First-principles data

Task: estimate the r²SCAN result for Au7 Cu5 in C2/m.
Answer: mean atoms-in-molecules (AIM) basin volume for Cu 11.4 Å^3 and mean atoms-in-molecules (AIM) basin volume for Au 17.8 Å^3

Q: What does r²SCAN give for Ag1 S2 Ti1 in P63/mmc?
A: The mean atoms-in-molecules (AIM) basin volume for Ag is 23.3 Å^3, the mean atoms-in-molecules (AIM) basin volume for Ti is 9.0 Å^3 and the mean atoms-in-molecules (AIM) basin volume for S is 22.3 Å^3.

Q: What does r²SCAN give for UFe2B6 in Immm?
A: The mean atoms-in-molecules (AIM) basin volume for U is 16.8 Å^3, the mean atoms-in-molecules (AIM) basin volume for Fe is 8.8 Å^3 and the mean atoms-in-molecules (AIM) basin volume for B is 7.5 Å^3.

Q: What does r2SCAN+rVV10 give for LiCdIn2Br5 in Cmc21?
A: The mean atoms-in-molecules (AIM) basin volume for Li is 3.8 Å^3, the mean atoms-in-molecules (AIM) basin volume for Cd is 17.3 Å^3, the mean atoms-in-molecules (AIM) basin volume for In is 29.5 Å^3 and the mean atoms-in-molecules (AIM) basin volume for Br is 36.5 Å^3.

Task: estimate the r²SCAN result for Y4Pt2Zn in R-3m.
Answer: mean atoms-in-molecules (AIM) basin volume for Y 17.0 Å^3, mean atoms-in-molecules (AIM) basin volume for Pt 38.4 Å^3 and mean atoms-in-molecules (AIM) basin volume for Zn 22.7 Å^3

Task: estimate the r²SCAN result for Cu1 Mg2 Zn1 in P4/mmm.
Answer: mean atoms-in-molecules (AIM) basin volume for Mg 6.1 Å^3, mean atoms-in-molecules (AIM) basin volume for Cu 25.9 Å^3 and mean atoms-in-molecules (AIM) basin volume for Zn 26.7 Å^3

Q: What does r2SCAN+U give for Ag3 Br2 F6 Mn1 in C2/m?
A: The mean atoms-in-molecules (AIM) basin volume for Ag is 18.5 Å^3, the mean atoms-in-molecules (AIM) basin volume for Mn is 6.3 Å^3, the mean atoms-in-molecules (AIM) basin volume for Br is 27.8 Å^3 and the mean atoms-in-molecules (AIM) basin volume for F is 13.8 Å^3.

Task: estimate the r²SCAN result for Ba3In9Bi2 in Immm.
Answer: mean atoms-in-molecules (AIM) basin volume for Ba 29.7 Å^3, mean atoms-in-molecules (AIM) basin volume for In 30.7 Å^3 and mean atoms-in-molecules (AIM) basin volume for Bi 38.2 Å^3

Task: estimate the r²SCAN result for TaFePd6 in P4/mmm.
Answer: mean atoms-in-molecules (AIM) basin volume for Ta 12.8 Å^3, mean atoms-in-molecules (AIM) basin volume for Fe 11.2 Å^3 and mean atoms-in-molecules (AIM) basin volume for Pd 15.7 Å^3

Q: What does r²SCAN give for ScZr3Pd12 in P4/mmm?
A: The mean atoms-in-molecules (AIM) basin volume for Sc is 10.0 Å^3, the mean atoms-in-molecules (AIM) basin volume for Zr is 12.4 Å^3 and the mean atoms-in-molecules (AIM) basin volume for Pd is 17.2 Å^3.

Q: What does r²SCAN give for Mg4 Rh3 Zn1 in I4/mmm?
A: The mean atoms-in-molecules (AIM) basin volume for Mg is 5.3 Å^3, the mean atoms-in-molecules (AIM) basin volume for Rh is 26.3 Å^3 and the mean atoms-in-molecules (AIM) basin volume for Zn is 20.8 Å^3.

Task: estimate the r2SCAN+rVV10 result for nickel phosphorus triselenide (NiPSe3) in R-3.
Answer: mean atoms-in-molecules (AIM) basin volume for Ni 11.6 Å^3, mean atoms-in-molecules (AIM) basin volume for P 15.0 Å^3 and mean atoms-in-molecules (AIM) basin volume for Se 26.8 Å^3